Simulation summary

At the r²SCAN level, SnGa$_3$Pd$_4$Y$_2$ (No. 115) shows an yttrium 4d density of states at the Fermi energy per eV per yttrium atom of 0.84, a palladium 4d density of states at the Fermi energy per eV per palladium atom of 0.30, a gallium 4s density of states at the Fermi energy per eV per gallium atom of 0.035, a gallium 4p density of states at the Fermi energy per eV per gallium atom of 0.49, a tin 5s density of states at the Fermi energy per eV per tin atom of 0.026 and a tin 5p density of states at the Fermi energy per eV per tin atom of 0.32.
At the r²SCAN level, ErOs2 (P63/mmc) shows an erbium 5d density of states at the Fermi energy per eV per erbium atom of 0.42 and an osmium 5d density of states at the Fermi energy per eV per osmium atom of 1.20.
According to r²SCAN, Ba3OsO6 (P-1) has a barium 5d density of states at the Fermi energy per eV per barium atom of 0.063, an osmium 5d density of states at the Fermi energy per eV per osmium atom of 1.14 and an oxygen 2p density of states at the Fermi energy per eV per oxygen atom of 0.18.
According to r²SCAN, GaIn$_4$Ba$_2$Ge$_3$ (No. 115) has a germanium 4p density of states at the Fermi energy per eV per germanium atom of 0.17.
At the r²SCAN level, thulium monosulfide (No. 225) shows a thulium 5d density of states at the Fermi energy per eV per thulium atom of 0.66 and a sulfur 3p density of states at the Fermi energy per eV per sulfur atom of 0.075.
According to r²SCAN, Zr$_3$Hf$_3$GeSb$_2$ (No. 189) has a hafnium 5d density of states at the Fermi energy per eV per hafnium atom of 0.32, a zirconium 4d density of states at the Fermi energy per eV per zirconium atom of 0.37, a germanium 4s density of states at the Fermi energy per eV per germanium atom of 0.006, a germanium 4p density of states at the Fermi energy per eV per germanium atom of 0.041, an antimony 5s density of states at the Fermi energy per eV per antimony atom of 0.002 and an antimony 5p density of states at the Fermi energy per eV per antimony atom of 0.044.
According to r2SCAN+rVV10, Y8BiSb3Te4 (R-3m) has a tellurium 5p density of states at the Fermi energy per eV per tellurium atom of 0.075.
At the r²SCAN level, Ga$_4$Ru$_4$Sr$_3$ (No. 217) shows a strontium 4d density of states at the Fermi energy per eV per strontium atom of 0.16, a ruthenium 4d density of states at the Fermi energy per eV per ruthenium atom of 0.52, a gallium 4s density of states at the Fermi energy per eV per gallium atom of 0.013 and a gallium 4p density of states at the Fermi energy per eV per gallium atom of 0.15.
At the r²SCAN level, Pd$_9$NbSb$_2$ (No. 123) shows a niobium 4d density of states at the Fermi energy per eV per niobium atom of 0.93, a palladium 4d density of states at the Fermi energy per eV per palladium atom of 0.48, an antimony 5s density of states at the Fermi energy per eV per antimony atom of 0.064 and an antimony 5p density of states at the Fermi energy per eV per antimony atom of 1.08.
According to r²SCAN, Zn$_4$ScY (No. 216) has an yttrium 4d density of states at the Fermi energy per eV per yttrium atom of 1.01, a scandium 3d density of states at the Fermi energy per eV per scandium atom of 1.48 and a zinc 3d density of states at the Fermi energy per eV per zinc atom of 0.013.
According to r²SCAN, Ta2Ru3Pd3 (Pmmm) has a tantalum 5d density of states at the Fermi energy per eV per tantalum atom of 0.30, a ruthenium 4d density of states at the Fermi energy per eV per ruthenium atom of 0.89 and a palladium 4d density of states at the Fermi energy per eV per palladium atom of 0.36.
According to r2SCAN+rVV10, Pt$_2$BaSb$_2$ (No. 12) has a barium 5d density of states at the Fermi energy per eV per barium atom of 0.45, a platinum 5d density of states at the Fermi energy per eV per platinum atom of 0.35, an antimony 5s density of states at the Fermi energy per eV per antimony atom of 0.031 and an antimony 5p density of states at the Fermi energy per eV per antimony atom of 0.49.
At the r²SCAN level, PtCo$_2$ (No. 141) shows a cobalt 3d density of states at the Fermi energy per eV per cobalt atom of 0.92 and a platinum 5d density of states at the Fermi energy per eV per platinum atom of 0.35.
At the r²SCAN level, Ti4AlGe6Si (I-4m2) shows a titanium 3d density of states at the Fermi energy per eV per titanium atom of 0.50, an aluminum 3p density of states at the Fermi energy per eV per aluminum atom of 0.059, a germanium 4s density of states at the Fermi energy per eV per germanium atom of 0.004, a germanium 4p density of states at the Fermi energy per eV per germanium atom of 0.066 and a silicon 3p density of states at the Fermi energy per eV per silicon atom of 0.094.
According to r2SCAN+rVV10, BaNiO3-type barium zirconium selenide has a barium 5d density of states at the Fermi energy per eV per barium atom of 0.003, a zirconium 4d density of states at the Fermi energy per eV per zirconium atom of 0.030 and a selenium 4p density of states at the Fermi energy per eV per selenium atom of 0.057.
According to r²SCAN, MgNi2Sn (Fm-3m) has a nickel 3d density of states at the Fermi energy per eV per nickel atom of 0.59, a tin 5s density of states at the Fermi energy per eV per tin atom of 0.055 and a tin 5p density of states at the Fermi energy per eV per tin atom of 0.43.
According to r²SCAN, Ti$_3$CrMg$_2$S$_8$ (No. 166) has a chromium 3d density of states at the Fermi energy per eV per chromium atom of 0.27, a titanium 3d density of states at the Fermi energy per eV per titanium atom of 1.86 and a sulfur 3p density of states at the Fermi energy per eV per sulfur atom of 0.091.
At the r²SCAN level, NiRh9Pt2 (P4/mmm) shows a nickel 3d density of states at the Fermi energy per eV per nickel atom of 0.75, a rhodium 4d density of states at the Fermi energy per eV per rhodium atom of 1.26 and a platinum 5d density of states at the Fermi energy per eV per platinum atom of 0.92.
At the r2SCAN+rVV10 level, La$_8$GeBi$_3$Te$_4$ (No. 166) shows a lanthanum 5d density of states at the Fermi energy per eV per lanthanum atom of 0.64, a lanthanum 4f density of states at the Fermi energy per eV per lanthanum atom of 0.11, a germanium 4s density of states at the Fermi energy per eV per germanium atom of 0.002, a germanium 4p density of states at the Fermi energy per eV per germanium atom of 0.11, a bismuth 6s density of states at the Fermi energy per eV per bismuth atom of 0.002 and a bismuth 6p density of states at the Fermi energy per eV per bismuth atom of 0.094.
According to r²SCAN, Cr$_2$MoC (No. 63) has a molybdenum 4d density of states at the Fermi energy per eV per molybdenum atom of 0.55, a chromium 3d density of states at the Fermi energy per eV per chromium atom of 1.01 and a carbon 2p density of states at the Fermi energy per eV per carbon atom of 0.068.
At the r²SCAN level, Sc4C2PS (P-6m2) shows a scandium 3d density of states at the Fermi energy per eV per scandium atom of 0.080, a carbon 2p density of states at the Fermi energy per eV per carbon atom of 0.095, a phosphorus 3p density of states at the Fermi energy per eV per phosphorus atom of 0.59 and a sulfur 3p density of states at the Fermi energy per eV per sulfur atom of 0.028.
At the r²SCAN level, CoMnSrP$_2$ (No. 119) shows a strontium 4d density of states at the Fermi energy per eV per strontium atom of 0.24, a manganese 3d density of states at the Fermi energy per eV per manganese atom of 0.36, a cobalt 3d density of states at the Fermi energy per eV per cobalt atom of 0.55 and a phosphorus 3p density of states at the Fermi energy per eV per phosphorus atom of 0.16.
According to r²SCAN, InAu$_2$Mg$_2$ (No. 127) has a gold 5d density of states at the Fermi energy per eV per gold atom of 0.045, an indium 5s density of states at the Fermi energy per eV per indium atom of 0.086 and an indium 5p density of states at the Fermi energy per eV per indium atom of 0.45.
At the r²SCAN level, Rh$_2$NiBa$_2$ (No. 71) shows a barium 5d density of states at the Fermi energy per eV per barium atom of 0.22, a nickel 3d density of states at the Fermi energy per eV per nickel atom of 0.67 and a rhodium 4d density of states at the Fermi energy per eV per rhodium atom of 0.66.
According to r²SCAN, AgPd$_3$Sr$_3$ (No. 63) has a strontium 4d density of states at the Fermi energy per eV per strontium atom of 0.40, a palladium 4d density of states at the Fermi energy per eV per palladium atom of 0.14 and a silver 4d density of states at the Fermi energy per eV per silver atom of 0.048.
At the r²SCAN level, InZn$_6$Ba$_2$ (No. 164) shows a barium 5d density of states at the Fermi energy per eV per barium atom of 0.69, a zinc 3d density of states at the Fermi energy per eV per zinc atom of 0.005, an indium 5s density of states at the Fermi energy per eV per indium atom of 0.050 and an indium 5p density of states at the Fermi energy per eV per indium atom of 0.57.
According to r²SCAN, Cu$_8$Sc$_3$ (No. 12) has a scandium 3d density of states at the Fermi energy per eV per scandium atom of 0.74 and a copper 3d density of states at the Fermi energy per eV per copper atom of 0.088.
According to r²SCAN, Sc3CoRu2Ga3 (P-62m) has a scandium 3d density of states at the Fermi energy per eV per scandium atom of 0.60, a cobalt 3d density of states at the Fermi energy per eV per cobalt atom of 0.60, a ruthenium 4d density of states at the Fermi energy per eV per ruthenium atom of 0.58, a gallium 4s density of states at the Fermi energy per eV per gallium atom of 0.042 and a gallium 4p density of states at the Fermi energy per eV per gallium atom of 0.49.
According to r²SCAN, TiMn3 (C2/m) has a titanium 3d density of states at the Fermi energy per eV per titanium atom of 0.72 and a manganese 3d density of states at the Fermi energy per eV per manganese atom of 0.44.
According to r²SCAN, YMgRhSi2 (C2/m) has an yttrium 4d density of states at the Fermi energy per eV per yttrium atom of 0.59, a rhodium 4d density of states at the Fermi energy per eV per rhodium atom of 0.60 and a silicon 3p density of states at the Fermi energy per eV per silicon atom of 0.32.
According to r²SCAN, La3Ni2Si4 (C2/m) has a lanthanum 5d density of states at the Fermi energy per eV per lanthanum atom of 0.67, a lanthanum 4f density of states at the Fermi energy per eV per lanthanum atom of 0.075, a nickel 3d density of states at the Fermi energy per eV per nickel atom of 0.47 and a silicon 3p density of states at the Fermi energy per eV per silicon atom of 0.27.
At the r²SCAN level, Ga$_2$CoFe (No. 123) shows an iron 3d density of states at the Fermi energy per eV per iron atom of 0.70, a cobalt 3d density of states at the Fermi energy per eV per cobalt atom of 0.35, a gallium 4s density of states at the Fermi energy per eV per gallium atom of 0.004 and a gallium 4p density of states at the Fermi energy per eV per gallium atom of 0.12.